DFT results

* tetragonal rutile stannic oxide, manganese replacing tin, charge -1, spin 2, about C2h symmetry, nucleus: O with 2 Sn at 2.04 Å and 1 Mn at 2.05 Å, 2.05 Å from the atom with the most spin, mean of 2 alike: r²SCAN on HSE06 geometries e²qQ/h for ¹⁷O 6.28 MHz, Voronoi spin population of the atom 0.026 electrons
* monoclinic hafnium dioxide, complex formed by an interstitial hydrogen atom and tungsten replacing hafnium, charge -1, spin 1, about C1 symmetry, nucleus: O with 2 Hf at 2.02 to 2.10 Å, 1 W at 2.04 Å and 1 H at 2.13 Å, 2.04 Å from the atom with the most spin: r²SCAN on HSE06 geometries e²qQ/h for ¹⁷O -2.88 MHz, Voronoi spin population of the atom 0.058 electrons
* rutile titania (space group P4₂/mnm, tetragonal), technetium replacing titanium, charge +2, spin 1/2, about C2 symmetry, nucleus: O with 1 Tc at 1.74 Å and 2 Ti at 2.20 Å, 1.74 Å from the atom with the most spin: r²SCAN on HSE06 geometries e²qQ/h for ¹⁷O -0.70 MHz, Voronoi spin population of the atom -0.029 electrons
* α-aluminium oxide, complex formed by magnesium replacing aluminum and germanium replacing aluminum, charge +1, spin 1/2, about C1 symmetry, nucleus: O with 4 Al at 1.87 to 2.03 Å, 2.56 Å from the atom with the most spin: HSE (remark: HSE06, which gave the structure, may spread the hole too far; the sign means little, as η is near 1) e²qQ/h for ¹⁷O -0.96 MHz, asymmetry parameter of the electric-field-gradient (EFG) tensor 0.97